Task: estimate the HISS result for AlGaIn2As4 [Pm].
Answer: theoretical band gap 1.25 eV

Task: estimate the HSE result for CdInCsBr6 [P312].
Answer: theoretical band gap 3.91 eV